[ωB97M-V//ωB97X-D3(BJ)] gas-phase dissociative ionization e⁻ + ZrCpMe2 → ZrMe2 + Cp⁺ + 2 e⁻ (remark: not checked against measurements; a ground state's spin is unsure): thermodynamic threshold energy at 0 K = 12.94 eV
[B2GP-PLYP-D3(BJ)//ωB97X-D3(BJ)] electron-impact dissociative attachment of CF3COF gas forming CF2CFO and F⁻, parent molecule: trifluoroacetyl fluoride (remark: not checked against measurements): thermodynamic threshold energy at 0 K = 1.53 eV
[B2GP-PLYP-D3(BJ)//ωB97X-D3(BJ)] gas-phase dissociative ionization e⁻ + AlBr3(SMe2) → AlBr3⁺ + Me2S + 2 e⁻ (remark: not checked against measurements): thermodynamic threshold energy at 0 K = 11.71 eV
[r2SCAN-D4//ωB97X-D3(BJ)] gas-phase ion-pair process e⁻ + GeCl2(NH2) → GeCl2⁺ + NH2⁻ + e⁻ (remark: not checked against measurements): thermodynamic threshold energy at 0 K = 11.13 eV
[PBE0-D3(BJ)//ωB97X-D3(BJ)] the gas-phase dissociative ionization e⁻ + CF3C≡CH → CF3⁺ + C2H + 2 e⁻, parent molecule: 3,3,3-trifluoropropyne: thermodynamic threshold energy at 0 K = 14.38 eV
[r2SCAN-D4//ωB97X-D3(BJ)] the gas-phase dissociative ionization e⁻ + CF3CF=CH2 → CH2CFCF2⁺ + F + 2 e⁻, parent molecule: 2,3,3,3-tetrafluoropropene: thermodynamic threshold energy at 0 K = 12.90 eV
[r2SCAN-D4//ωB97X-D3(BJ)] VOF⁻ + O dissociation channel of electron attachment to an isolated VO2F molecule (remark: not checked against measurements): thermodynamic threshold energy at 0 K = 4.35 eV
[B2GP-PLYP-D3(BJ)//ωB97X-D3(BJ)] gas-phase dissociative ionization e⁻ + EtCOOH → CH3CH2CO⁺ + OH + 2 e⁻, parent molecule: propionic acid (remark: this method's mean absolute error is over its lab check's limit): thermodynamic threshold energy at 0 K = 11.29 eV
[r2SCAN-D4//ωB97X-D3(BJ)] PCl⁻ + F dissociation channel of electron attachment to an isolated PFCl molecule (remark: not checked against measurements): thermodynamic threshold energy at 0 K = 3.78 eV
[r2SCAN-D4//ωB97X-D3(BJ)] e + BCl3(NH3) → NH3 + BCl3+ + 2e (dissociative ionization, gas phase) (remark: not checked against measurements): thermodynamic threshold energy at 0 K = 12.09 eV
[r2SCAN-D4//ωB97X-D3(BJ)] the gas-phase dissociative ionization e⁻ + HfCpF2 → HfCpF + F⁺ + 2 e⁻ (remark: not checked against measurements): thermodynamic threshold energy at 0 K = 24.43 eV
[r2SCAN-D4//ωB97X-D3(BJ)] the gas-phase dissociative ionization e⁻ + tBuCOOH → (CH3)3CCO2⁺ (as loosely held pieces) + H + 2 e⁻, parent molecule: pivalic acid: thermodynamic threshold energy at 0 K = 10.03 eV